Computed values

SrMnNiGe2 (C2)
functional: HSE06
remark: doubtful: it includes the strain energy of another functional's geometry
E_f: -0.29 eV/atom

Ti2WCo6Ni3 (R3m)
functional: SevenNet-l3i5 (machine-learned potential)
E_f: -0.28 eV/atom

Ca2RuCoSn4 (Amm2)
functional: LDA
remark: doubtful: it includes the strain energy of another functional's geometry
E_f: -0.46 eV/atom

RuCu3Ga5 (I-4m2)
functional: TM
remark: doubtful: it includes the strain energy of another functional's geometry
E_f: 0.04 eV/atom

LiZrNO (Pmmn)
functional: RPA@r²SCAN
remark: doubtful: it includes the strain energy of another functional's geometry
E_f: -2.25 eV/atom

ErRu2GeC (Cmcm)
functional: r2SCAN
remark: doubtful: it includes the strain energy of another functional's geometry
E_f: -0.41 eV/atom

RhAuCd2In2 (P4/mmm)
functional: PBEsol
E_f: -0.16 eV/atom

Y2Mn3CoGe4 (P-4m2)
functional: PET-OMat-S (machine-learned potential)
E_f: -0.53 eV/atom

Sr6Al2O (Fm-3m)
functional: vdW-DF
E_f: -0.83 eV/atom

LaLuK2F8 (P4/mmm)
functional: PBEsol+D3(BJ)
remark: doubtful: it includes the strain energy of another functional's geometry
E_f: -3.96 eV/atom

Ag5In2 (P-1)
functional: HSE06
remark: doubtful: it includes the strain energy of another functional's geometry
E_f: -0.05 eV/atom

CrAu4 (C2/m)
functional: MACE-MPA-0 (machine-learned potential)
E_f: 0.03 eV/atom